[a photodiode's simulation (drift-diffusion, with HSE06's gap and AMSET on r2SCAN's bands)] NbSeSCl2 in P-1: photodiode 3 dB bandwidth = 0.91 GHz, bandwidth × quantum efficiency = 0.91 GHz, saturation current density J_sat = 41.0 A/cm², quantum efficiency under 355 nm illumination = 100 %
[a photodiode's simulation (drift-diffusion, with HSE06's gap and AMSET on r2SCAN's bands)] LaSeF in P6_3/mmc: photodiode 3 dB bandwidth = 1.59 GHz, bandwidth × quantum efficiency = 1.59 GHz, saturation current density J_sat = 142.1 A/cm², quantum efficiency under 193 nm illumination = 100 %
[a photodiode's simulation (drift-diffusion, with HSE06's gap and AMSET on r2SCAN's bands)] In3ScS6 in I4_1/amd, wavelength: 580, thickness: 500, diameter: 5, bias: 0, gap: HSE06, bands: semilocal: photodiode 3 dB bandwidth = 5.29 GHz, quantum efficiency under 580 nm illumination = 23 %, bandwidth × quantum efficiency = 1.23 GHz, saturation current density J_sat = 1410.6 A/cm²
[a photodiode's simulation (drift-diffusion, with HSE06's gap and AMSET on r2SCAN's bands)] ZnNa2Si2O6 in Fdd2: photodiode 3 dB bandwidth = 2.65 GHz, bandwidth × quantum efficiency = 2.65 GHz, saturation current density J_sat = 96.5 A/cm², quantum efficiency under 193 nm illumination = 100 %
[a photodiode's simulation (drift-diffusion, with HSE06's gap and AMSET on r2SCAN's bands)] spinel CdIn2O4 in Fd-3m: photodiode 3 dB bandwidth = 11.61 GHz, bandwidth × quantum efficiency = 11.61 GHz, saturation current density J_sat = 594.2 A/cm², quantum efficiency under 355 nm illumination = 100 %
[a photodiode's simulation (drift-diffusion, with HSE06's gap and AMSET on r2SCAN's bands)] forsterite (Mg2SiO4) in Pnma (remark: for evenly absorbed light, since the calculation absorbs none): photodiode 3 dB bandwidth = 1.42 GHz, saturation current density J_sat = 281.9 A/cm²
[a photodiode's simulation (drift-diffusion, with HSE06's gap and AMSET on r2SCAN's bands)] ZnNa2GeO4 in Pc: photodiode 3 dB bandwidth = 4.97 GHz, bandwidth × quantum efficiency = 4.97 GHz, saturation current density J_sat = 243.9 A/cm², quantum efficiency under 193 nm illumination = 100 %
[a photodiode's simulation (drift-diffusion, with HSE06's gap and AMSET on r2SCAN's bands)] Au3HgI3 in C2/m: photodiode 3 dB bandwidth = 0.67 GHz, bandwidth × quantum efficiency = 0.67 GHz, saturation current density J_sat = 31.1 A/cm², quantum efficiency under 355 nm illumination = 100 %
[a photodiode's simulation (drift-diffusion, with HSE06's gap and AMSET on r2SCAN's bands)] La4SrON4 in I4, wavelength: 193, thickness: 1000, diameter: 30, bias: 2, gap: HSE06, bands: semilocal: photodiode 3 dB bandwidth = 2.97 GHz, quantum efficiency under 193 nm illumination = 100 %, bandwidth × quantum efficiency = 2.97 GHz, saturation current density J_sat = 3401.9 A/cm²
[a photodiode's simulation (drift-diffusion, with HSE06's gap and AMSET on r2SCAN's bands)] Ga4TeSe3 in P6_3mc: photodiode 3 dB bandwidth = 48.65 GHz, bandwidth × quantum efficiency = 33.64 GHz, saturation current density J_sat = 6962.9 A/cm²
[a photodiode's simulation (drift-diffusion, with HSE06's gap and AMSET on r2SCAN's bands)] Sb2TeSe2 in R-3m: photodiode 3 dB bandwidth = 4.09 GHz, bandwidth × quantum efficiency = 4.09 GHz, saturation current density J_sat = 4139.2 A/cm², quantum efficiency under 780 nm illumination = 100 %
[a photodiode's simulation (drift-diffusion, with HSE06's gap and AMSET on r2SCAN's bands)] ZnBa2Ge2OS6 in P-42_1m, wavelength: 400, thickness: 2000, diameter: 80, bias: 5, gap: HSE06, bands: semilocal (remark: for evenly absorbed light, since the calculation absorbs none): photodiode 3 dB bandwidth = 0.28 GHz, saturation current density J_sat = 51.1 A/cm²
[a photodiode's simulation (drift-diffusion, with HSE06's gap and AMSET on r2SCAN's bands)] ZnHg2S3 in Cc, wavelength: 355, thickness: 2000, diameter: 50, bias: 3, gap: HSE06, bands: semilocal: photodiode 3 dB bandwidth = 11.43 GHz, quantum efficiency under 355 nm illumination = 100 %, bandwidth × quantum efficiency = 11.43 GHz, saturation current density J_sat = 662.0 A/cm²
[a photodiode's simulation (drift-diffusion, with HSE06's gap and AMSET on r2SCAN's bands)] AuI in P4_2/ncm: photodiode 3 dB bandwidth = 2.54 GHz, bandwidth × quantum efficiency = 2.54 GHz, saturation current density J_sat = 94.3 A/cm², quantum efficiency under 355 nm illumination = 100 %
[a photodiode's simulation (drift-diffusion, with G0W0's gap, HSE06's carriers and r2SCAN+rVV10's spectrum)] AuAsS in Pca2_1, wavelength: 980, thickness: 1500, diameter: 20, bias: 2, gap: G0W0, bands: hse06: photodiode 3 dB bandwidth = 9.71 GHz, quantum efficiency under 980 nm illumination = 98 %, bandwidth × quantum efficiency = 9.54 GHz, saturation current density J_sat = 1252.4 A/cm²
[a photodiode's simulation (drift-diffusion, with HSE06's gap and AMSET on r2SCAN's bands)] CuPbTlAs2S5 in P-1 (remark: for evenly absorbed light, since the calculation absorbs none): photodiode 3 dB bandwidth = 0.37 GHz, saturation current density J_sat = 191.9 A/cm²
[a photodiode's simulation (drift-diffusion, with HSE06's gap and AMSET on r2SCAN's bands)] B in Pnnm (remark: for evenly absorbed light, since the calculation absorbs none): photodiode 3 dB bandwidth = 57.00 GHz, saturation current density J_sat = 15631.2 A/cm²
[a photodiode's simulation (drift-diffusion, with HSE06's gap and carriers and r2SCAN's spectrum)] K2MgGeTe4 in I-42m (remark: for evenly absorbed light, since the calculation absorbs none): photodiode 3 dB bandwidth = 5.14 GHz, saturation current density J_sat = 1339.5 A/cm²
[a photodiode's simulation (drift-diffusion, with HSE06's gap and AMSET on r2SCAN's bands)] GeSe2 in Fdd2: photodiode 3 dB bandwidth = 1.96 GHz, bandwidth × quantum efficiency = 1.45 GHz, saturation current density J_sat = 865.3 A/cm²
[a photodiode's simulation (drift-diffusion, with HSE06's gap and AMSET on r2SCAN's bands)] beta-GeS2 in P21/c: photodiode 3 dB bandwidth = 0.55 GHz, bandwidth × quantum efficiency = 0.08 GHz, saturation current density J_sat = 91.0 A/cm², quantum efficiency under 355 nm illumination = 15 %
[a photodiode's simulation (drift-diffusion, with HSE06's gap and AMSET on r2SCAN's bands)] MgBi2O5 in Pbca: photodiode 3 dB bandwidth = 2.83 GHz, bandwidth × quantum efficiency = 2.83 GHz, saturation current density J_sat = 264.1 A/cm², quantum efficiency under 355 nm illumination = 100 %
[a photodiode's simulation (drift-diffusion, with HSE06's gap and AMSET on r2SCAN's bands)] Hg3ZnS4 in I-42m, wavelength: 355, thickness: 2000, diameter: 50, bias: 3, gap: HSE06, bands: semilocal: photodiode 3 dB bandwidth = 12.65 GHz, quantum efficiency under 355 nm illumination = 100 %, bandwidth × quantum efficiency = 12.65 GHz, saturation current density J_sat = 863.7 A/cm²
[a photodiode's simulation (drift-diffusion, with HSE06's gap and AMSET on r2SCAN's bands)] La2MoO6 in I41/acd: photodiode 3 dB bandwidth = 0.24 GHz, bandwidth × quantum efficiency = 0.24 GHz, saturation current density J_sat = 23.8 A/cm², quantum efficiency under 248 nm illumination = 100 %
[a photodiode's simulation (drift-diffusion, with HSE06's gap and carriers and r2SCAN+rVV10's spectrum)] chalcopyrite ZnGeAs2: photodiode 3 dB bandwidth = 110.41 GHz, saturation current density J_sat = 44937.3 A/cm²